First-principles data

Formula, Symmetry, Case, Theory, Remark, Result
cubic MnAl, Pm-3m, -, rSCAN, -, magnetic moment 1.70 μ_B/atom
Ti3Zn, P63/mmc, -, PBEsol, -, cell volume per atom 15.6 A^3/atom
Pt3Mg2Cu, P-3m1, -, HSE06, -, lowest zone-centre optic mode frequency (negative when imaginary) 46.37 1/cm
tetragonal NbCo3Al2, P4/mmm, -, SevenNet-0 (machine-learned potential), without LO-TO splitting, ω_max(Γ) 346 1/cm
PdAu2In, Fm-3m, -, PBEsol, -, enthalpy of formation -0.23 eV per atom
orthorhombic Ti2Ni5Pd, C222, -, r2SCAN, -, enthalpy of formation -0.41 eV per atom
orthorhombic Zn2Hg2SSeTe2, Cmm2, -, LDA, -, cell volume per atom 26.5 A^3/atom
tetragonal AlHfZn, I4mm, -, HSE06, -, enthalpy of formation -0.21 eV per atom
D022 VNi3, -, -, HSEsol, -, calculated energy gap 0.00 eV
tetragonal Li2ZnSiSe4, I-4, -, PBEsol, -, enthalpy of formation -0.83 eV per atom
orthorhombic Si5C3, Amm2, at 8 GPa, TM, -, average DOS within approximately ±0.2 eV of the Fermi level 0.273 states/eV per atom
monoclinic Rb2Be2BrCl5, Cm, -, AM05, -, calculated energy gap 5.09 eV
tetragonal TiPtAg, I4mm, -, HSE12s, -, calculated energy gap 0.00 eV
tetragonal ZnBe4Se2Te3, I-4m2, -, PBEsol, -, lowest zone-centre optic mode frequency (negative when imaginary) 53.33 1/cm
Na2YBiO4, P2/m, -, SevenNet-l3i5 (machine-learned potential), -, shear modulus (VRH average) 40.01 GPa; polycrystalline Young's modulus (Hill) 101.7 GPa; polycrystalline Poisson's ratio ν (Hill average) 0.271; longitudinal acoustic velocity (polycrystalline average) 4.733 km s⁻¹; polycrystalline shear wave velocity 2.652 km s⁻¹; elastic Debye temperature θ_D 357.3 K
monoclinic AuSbS2, Pm, -, r2SCAN+D3(BJ), -, electron effective mass 0.28 m_e
trigonal LiInAs, P-3m1, -, PET-OMat-S (machine-learned potential), -, enthalpy of formation -0.44 eV per atom
tetragonal SnCd4Se5, I-4, -, PBEsol, without LO-TO splitting, ω_max(Γ) 182 1/cm
tetragonal Sc6YN7, I4/mmm, -, PBEsol, -, average DOS within approximately ±0.4 eV of the Fermi level 0.045 states/eV per atom; shear modulus (VRH average) 156.3 GPa; polycrystalline Young's modulus (Hill) 373.0 GPa; c11 410.9 GPa; c12 93.90 GPa; c13 100.5 GPa
MgCuSi, P4/nmm, -, LDA, -, lowest zone-centre optic mode frequency (negative when imaginary) 133.4 1/cm
Ge3Si2C, P3m1, -1% biaxial strain in the (10-10) plane, HSE06, -, average DOS within approximately ±0.2 eV of the Fermi level 0.037 states/eV per atom; strain energy per atom 2.603 meV atom⁻¹; ⟨σ_∥⟩ (tension positive) -2.325 GPa
orthorhombic SrCuH3, Cmc21, -, r2SCAN, -, directionally averaged hole effective mass (harmonic mean) 0.507 m_e
cubic MnRhPtAl, F-43m, -, r2SCAN, -, calculated energy gap 0.00 eV
cubic Cs3NaS, Pm-3m, -, PET-MAD-S 1.6 (machine-learned potential), without LO-TO splitting, ω_max(Γ) 117 1/cm
B19 TiPt, Pmma, -, MEAM (force field), without LO-TO splitting, ω_max(Γ) 302 1/cm
trigonal CaMg5P4, P-3m1, -, MS1, -, cell volume per atom 20.6 A^3/atom
tetragonal CdSn4S5, I4, -, SevenNet-l3i5 (machine-learned potential), -, cell volume per atom 24.7 A^3/atom
trigonal Al3PAsSb, P3m1, -, optPBE-vdW, -, electron effective mass 0.14 m_e
rhombohedral Nb3Mo3Al2, R32, in the W3Mo3Al2 lattice, SCAN, -, average DOS within approximately ±0.2 eV of the Fermi level 0.830 states/eV per atom
rhombohedral Sn3Ge4, R-3m, -, PBEsol, -, cell volume per atom 27.8 A^3/atom
Ba2SrHf2O7, I4/mmm, -, PBEsol, -, enthalpy of formation -3.29 eV per atom
CaCu2GeS4, I222, -, PBEsol, -, K_0 67 GPa